Formula, Symmetry, Functional, Remark, Result, expt.
In2SiO, I-42d, HSE06, -, c33 112.0 GPa; c44 37.26 GPa; Poisson's ratio from the Hill-averaged bulk and shear moduli 0.363, -
CuZr4Hf, P4/mmm, PBEsol, -, c33 139.5 GPa; c44 55.22 GPa; Poisson's ratio from the Hill-averaged bulk and shear moduli 0.342; polycrystalline longitudinal sound velocity 4.357 km/s; S-wave velocity of the polycrystalline material 2.135 km/s; θ_D from the mean sound velocity 261.8 K, -
Al2InP3, I-4m2, r²SCAN, -, c33 121.9 GPa; c44 58.31 GPa; Poisson's ratio from the Hill-averaged bulk and shear moduli 0.270; empirically predicted hardness H_V 6.821 GPa; polycrystalline longitudinal sound velocity 6.615 km/s; S-wave velocity of the polycrystalline material 3.711 km/s, -
CsKPdC2, P3m1, PBEsol, -, c33 241.5 GPa; c44 4.34 GPa; Poisson's ratio from the Hill-averaged bulk and shear moduli 0.332, -
V2SiMoC4, P3m1, PBEsol, -, c33 347.2 GPa; c44 44.36 GPa; Poisson's ratio from the Hill-averaged bulk and shear moduli 0.375; polycrystalline longitudinal sound velocity 7.688 km/s; S-wave velocity of the polycrystalline material 3.438 km/s; θ_D from the mean sound velocity 514.3 K, -
Al2GaIn2As5, R3m, PBEsol, -, c33 125.5 GPa; c44 29.69 GPa; Poisson's ratio from the Hill-averaged bulk and shear moduli 0.276; empirically predicted hardness H_V 5.085 GPa; polycrystalline longitudinal sound velocity 4.728 km/s; S-wave velocity of the polycrystalline material 2.632 km/s, -
Hg2Cd3SeTe4, I-4m2, LDA, -, c33 61.65 GPa; c44 17.70 GPa; Poisson's ratio from the Hill-averaged bulk and shear moduli 0.387; polycrystalline longitudinal sound velocity 3.226 km/s; S-wave velocity of the polycrystalline material 1.387 km/s; θ_D from the mean sound velocity 147.7 K, -
SrRhGa3, I4mm, PBEsol, -, c33 123.7 GPa; c44 34.15 GPa; ħω_p (directional average) 5.367 eV; unscreened plasma energy in the basal plane 5.751 eV; ω_p ∥ c 4.501 eV; directionally averaged resistivity–mean free path product 11.22 10⁻¹⁶ Ω m², -
Nb4Ta2C3, P-3m1, PBEsol, -, c33 465.6 GPa; c44 73.25 GPa; Poisson's ratio from the Hill-averaged bulk and shear moduli 0.319; polycrystalline longitudinal sound velocity 6.072 km/s; S-wave velocity of the polycrystalline material 3.133 km/s; θ_D from the mean sound velocity 435.9 K, -
W3SSe5, P3m1, GFN1-xTB (tight binding), -, c33 74.00 GPa; c44 24.70 GPa; Poisson's ratio from the Hill-averaged bulk and shear moduli 0.231, -
NbTaC, P31m, PBEsol, -, c33 473.1 GPa; c44 145.0 GPa; Poisson's ratio from the Hill-averaged bulk and shear moduli 0.278; polycrystalline longitudinal sound velocity 6.294 km/s; S-wave velocity of the polycrystalline material 3.489 km/s; θ_D from the mean sound velocity 483.9 K, -
Y2SiS, P4/mmm, HSE06, -, c33 209.4 GPa; c44 44.09 GPa; Poisson's ratio from the Hill-averaged bulk and shear moduli 0.227; polycrystalline longitudinal sound velocity 5.946 km/s; S-wave velocity of the polycrystalline material 3.532 km/s; θ_D from the mean sound velocity 409.6 K, -
RuHfSc4, P4/mmm, HSE06, -, c33 108.4 GPa; c44 58.48 GPa; Poisson's ratio from the Hill-averaged bulk and shear moduli 0.246; polycrystalline longitudinal sound velocity 5.031 km/s; S-wave velocity of the polycrystalline material 2.922 km/s; θ_D from the mean sound velocity 344.0 K, -
Pd2LaBaSb2, P-3m1, r²SCAN, -, c33 88.29 GPa; c44 27.84 GPa; Poisson's ratio from the Hill-averaged bulk and shear moduli 0.334; polycrystalline longitudinal sound velocity 3.743 km/s; S-wave velocity of the polycrystalline material 1.867 km/s; θ_D from the mean sound velocity 205.6 K, -
Pt6TiZn, P4/mmm, PBEsol, -, c33 360.1 GPa; c44 128.4 GPa; Poisson's ratio from the Hill-averaged bulk and shear moduli 0.319; polycrystalline longitudinal sound velocity 4.677 km/s; S-wave velocity of the polycrystalline material 2.413 km/s; θ_D from the mean sound velocity 328.8 K, -
Ni5GeAl, P4/mmm, PBEsol, -, c33 175.7 GPa; c44 109.2 GPa; Poisson's ratio from the Hill-averaged bulk and shear moduli 0.346; polycrystalline longitudinal sound velocity 5.590 km/s; S-wave velocity of the polycrystalline material 2.714 km/s; θ_D from the mean sound velocity 397.1 K, -
Al4PAsSb2, P-4m2, LDA, -, c33 101.4 GPa; c44 47.76 GPa; Poisson's ratio from the Hill-averaged bulk and shear moduli 0.261; empirically predicted hardness H_V 5.747 GPa; polycrystalline longitudinal sound velocity 5.518 km/s; S-wave velocity of the polycrystalline material 3.138 km/s, -
TaCo2Si3, P-4m2, HSE06, -, c33 339.5 GPa; c44 95.74 GPa; Poisson's ratio from the Hill-averaged bulk and shear moduli 0.307; polycrystalline longitudinal sound velocity 6.449 km/s; S-wave velocity of the polycrystalline material 3.400 km/s; θ_D from the mean sound velocity 473.1 K, -
CuLuYO2, I4mm, PBEsol, -, c33 139.7 GPa; c44 11.92 GPa; Poisson's ratio from the Hill-averaged bulk and shear moduli 0.338, -
AlScO3, R3c, PBEsol, -, c33 254.4 GPa; c44 103.8 GPa; largest normal-mode wavenumber at the simulation cell's Brillouin-zone center 697.2 cm⁻¹; Poisson's ratio from the Hill-averaged bulk and shear moduli 0.270; polycrystalline longitudinal sound velocity 8.948 km/s; S-wave velocity of the polycrystalline material 5.026 km/s, "AlScO3 (Pnma): transverse speed of sound 4.86 km/s (polycrystal, bulk density 4.15 g/cm3); AlScO3 (perovskite, Pnma): longitudinal speed of sound 10.08 km/s (isotropic aggregate value)"
Cs2Ca2AsSb, P4mm, PBEsol, -, c33 30.41 GPa; c44 6.27 GPa; Poisson's ratio from the Hill-averaged bulk and shear moduli 0.275; polycrystalline longitudinal sound velocity 2.936 km/s; S-wave velocity of the polycrystalline material 1.635 km/s; θ_D from the mean sound velocity 160.0 K, -
ZnPd6Mo, P4/mmm, HSE06, -, c33 256.8 GPa; c44 102.9 GPa; Poisson's ratio from the Hill-averaged bulk and shear moduli 0.303; polycrystalline longitudinal sound velocity 5.160 km/s; S-wave velocity of the polycrystalline material 2.745 km/s; θ_D from the mean sound velocity 373.1 K, -
Zr3Se2Te4, P-3m1, r²SCAN+D3(BJ), -, c33 38.16 GPa; c44 12.93 GPa; Poisson's ratio from the Hill-averaged bulk and shear moduli 0.211, -
Sc4Al3, P6/mmm, PBEsol, -, c33 115.9 GPa; c44 39.15 GPa; Poisson's ratio from the Hill-averaged bulk and shear moduli 0.256; polycrystalline longitudinal sound velocity 6.585 km/s; S-wave velocity of the polycrystalline material 3.771 km/s; θ_D from the mean sound velocity 461.4 K, -
InYSe2, R3m, PBEsol, doubtful: it relaxed to a cell whose proportions differ from the given one's by over 8%, c33 82.90 GPa; c44 20.08 GPa; Poisson's ratio from the Hill-averaged bulk and shear moduli 0.281; polycrystalline longitudinal sound velocity 3.558 km/s; S-wave velocity of the polycrystalline material 1.963 km/s; θ_D from the mean sound velocity 216.2 K, -
GeSi7C2, R3m, r²SCAN, -, c33 288.8 GPa; c44 69.81 GPa; Poisson's ratio from the Hill-averaged bulk and shear moduli 0.227; empirically predicted hardness H_V 11.14 GPa; polycrystalline longitudinal sound velocity 8.388 km/s; S-wave velocity of the polycrystalline material 4.986 km/s, -
Y2CoPtB, P4/mmm, HSE06, -, c33 299.1 GPa; c44 12.71 GPa; Poisson's ratio from the Hill-averaged bulk and shear moduli 0.344; polycrystalline longitudinal sound velocity 4.505 km/s; S-wave velocity of the polycrystalline material 2.195 km/s; θ_D from the mean sound velocity 278.3 K, -
ScLa2Ga3, P4/mmm, HSE06, -, c33 109.8 GPa; c44 50.01 GPa; Poisson's ratio from the Hill-averaged bulk and shear moduli 0.247; polycrystalline longitudinal sound velocity 4.306 km/s; S-wave velocity of the polycrystalline material 2.496 km/s; θ_D from the mean sound velocity 286.0 K, -
Al2Mo3Ru3, R32, PBEsol, -, c33 353.6 GPa; c44 116.7 GPa; Poisson's ratio from the Hill-averaged bulk and shear moduli 0.330; polycrystalline longitudinal sound velocity 6.290 km/s; S-wave velocity of the polycrystalline material 3.169 km/s; θ_D from the mean sound velocity 435.7 K, -
Nb4GeSiN2, P-6m2, PBEsol, -, c33 303.4 GPa; c44 166.4 GPa; Poisson's ratio from the Hill-averaged bulk and shear moduli 0.329; polycrystalline longitudinal sound velocity 6.605 km/s; S-wave velocity of the polycrystalline material 3.333 km/s; θ_D from the mean sound velocity 465.7 K, -
Al4YSr, I-4m2, PBEsol, -, c33 132.2 GPa; c44 38.13 GPa; Poisson's ratio from the Hill-averaged bulk and shear moduli 0.267; polycrystalline longitudinal sound velocity 5.564 km/s; S-wave velocity of the polycrystalline material 3.139 km/s; θ_D from the mean sound velocity 359.8 K, -
PtZr4Ge, I422, PBEsol, -, c33 164.0 GPa; c44 59.52 GPa; ħω_p (directional average) 2.940 eV; unscreened plasma energy in the basal plane 2.806 eV; ω_p ∥ c 3.192 eV; directionally averaged resistivity–mean free path product 16.13 10⁻¹⁶ Ω m², -